First-principles data

3C-SiC (space group F-43m), Co on Si's site, 3C polytype, charge -1, spin 2, about D2d symmetry, nucleus: Si with 4 C at 1.85 to 1.89 Å, 3.08 Å from the atom with the most spin, mean of 8 alike by r²SCAN on HSE06 geometries -> ∫(ρ↑ − ρ↓) dV over the atom's Voronoi cell 0.016 electrons
isolated Al adatom at the A step of stepped Ti(0001) (square microfacet) by transition-state theory on r²SCAN+rVV10 with PBEsol's prefactor (remark: this method missed its lab check on barriers) -> step-edge diffusion hop rate per path along the lower side of the step at 25 °C 290000 s⁻¹, step-edge diffusion hop rate per path along the lower side of the step at 100 °C 8e+06 s⁻¹, step-edge diffusion hop rate per path along the lower side of the step at 250 °C 3.6e+08 s⁻¹, step-edge diffusion hop rate per path along the lower side of the step at 400 °C 2.9e+09 s⁻¹
capacitor at V = 0 (film: wurtzite Zn0.67Mg0.33O (0001), both electrodes: TaC (111) with Ta termination), 8 cation planes thick, ordered alloy with zigzag chains of the rarer cation, rock-salt TaC strained to fit the film, single domain by HSE06 band edges on the r²SCAN+rVV10 line-up (remark: this method missed its lab check; an interface reacted; a band edge is near the Fermi level in r2SCAN+rVV10, so carriers may spill into the film) -> electron barrier height for polarization directed away from the interface 0.42 eV, electron Schottky barrier height with polarization pointing toward the interface 0.12 eV, Schottky barrier for holes ΦBp (P away from the contact) 3.04 eV, hole injection barrier at the electrode to which the polarization points 3.34 eV
Cu (space group Fm-3m), randomly placed F atoms on Cu sites, 2.9 per 100 lattice sites by r²SCAN on PBEsol geometries (remark: many defects may have changed form on relaxing) -> DOS at EF 0.28 states/(eV atom)
amorphous In-Ga-Zn oxide (In:Ga:Zn = 2:3:1), Ga atom (bonded to 5 O; 3.92 Å from the defect) at interstitial H (charge +1; as a hydroxyl; nearest metals Ga at 2.4 Å, Ga at 2.5 Å, Ga at 2.6 Å, In at 2.8 Å and Zn at 2.8 Å) by DFT (r2SCAN) (remark: not checked against measurements; a learned potential made the glass; without the cell's charged background, about 0.2 eV higher per unit of positive charge; with the core hole its sign may differ) -> initial-state ΔBE(Ga 1s) vs. the Ga mean in the defect-free film -0.36 eV, initial-state gallium 1s core-electron binding energy minus that of the same atom without the defect 0.00 eV
substitutional H on the Si site 0.6 Å below the Ni-terminated δ-Ni2Si(100) surface, axes b < a < c, H sits at the side of the vacancy, whose formation is included by rev-vdW-DF2 (remark: this method missed its lab check on pure metals; the clean slab may be magnetic) -> substitutional formation energy of H on the Si site relative to ½ H2(g) and bulk Si 2.18 eV
CH4 on alpha-cristobalite SiO2(101) bearing 4.9 surface NH2 groups per nm², coverage 0.61 per nm², intact by r²SCAN+rVV10 (remark: the surface is metastable, as it has a lower form) -> shortest nonbonded distance from C of the adsorbed species to H of the substrate surface 2.77 Å, largest change in d(C–H) from the free to the adsorbed molecule 0.002 Å
monoclinic HfO2 (space group P2_1/c), H_i-Ca_Hf, charge 0, spin 1/2, about C1 symmetry, nucleus: O with 1 H at 1.78 Å, 2 Hf at 2.02 to 2.07 Å and 1 Ca at 2.24 Å, 2.76 Å from the atom with the most spin by PBEsol on HSE06 geometries (remark: this charge is never the stable one) -> isotropic hyperfine interaction with the oxygen-17 nucleus -2.71 MHz, ¹⁷O anisotropic hfi parameter (A∥ − a)/2 -4.11 MHz, ¹⁷O quadrupolar coupling constant CQ 1.67 MHz, ∫(ρ↑ − ρ↓) dV over the atom's Voronoi cell 0.025 electrons
2H-AlN, V_Al-S_N, charge +1, spin 3/2, about Cs symmetry, nucleus: N with 4 Al at 1.89 Å, 2.87 Å from the atom with the most spin, mean of 2 alike by PBEsol on HSE06 geometries (remark: the ground state is unsure) -> isotropic ¹⁴N hfcc 1.05 MHz, ¹⁴N anisotropic hyperfine constant b (A∥ = a + 2b) 0.94 MHz, ¹⁴N nuclear quadrupole coupling constant 0.22 MHz, ∫(ρ↑ − ρ↓) dV over the atom's Voronoi cell 0.052 electrons
Al3Sc (space group Pm-3m), L12 structure, under a constant hydrostatic pressure of 4 GPa, in tension along [111], other stresses relaxed, stress and strain counted from the hydrostatic state by DFT (r2SCAN) (remark: not checked against measurements; in r2SCAN an instability sets in before the peak) -> ideal tensile strength σ_ideal at the first Cauchy stress maximum 20.4 GPa, engineering tensile strain at peak stress 20 %
reaction Hf(CH3O)(MeCp)2(CH3)(NH3)* → Hf(CH3O)(MeCp)2(CH3)(NH2)* + H* on Hf/N-terminated HfN(100) by RPBE//rev-vdW-DF2 (remark: the barrier may be too low, as DFT didn't follow the whole path; the barrier may be far too high, as the path may not begin at the reactant's lowest pose) -> Ea from the adsorbed reactant 1.16 eV
tetragonal PbTiO3 (space group P4mm), Pd_i by r²SCAN with HSE06 band edges (remark: a lower state may be missing; a charge may not be stable) -> zero-phonon line (ZPL) for hole capture at q = +1 1.99 eV, lattice relaxation energy for hole capture by the +1 charge state 1.00 eV, average phonon energy ⟨ħω⟩ for hole trapping at a defect of charge +1 60 meV, lower bound on the HR factor for hole capture at charge +1 16.7, classical activation barrier to radiationless hole capture at a centre of charge +1 0.25 eV, PL band width W(300 K) for hole capture by the +1 state 0.63 eV